Computed values

We ran PBEsol + a wind-force scattering model on the impurity-diffusion jump of one copper atom into a neighboring ruthenium vacancy in Ru (P6_3/mmc) (jump vector (0.33, 0.67, 0.5) in fractional coordinates, jump length 2.64 Å) (remark: the same calculation in r2SCAN missed its lab check; the calculated sign isn't robust; its sign is often wrong in transition metals) and found that its electron-wind coefficient K = Z*_wind ρ for current along the jump (negative for a push along the electron flow) is 18 uOhm cm.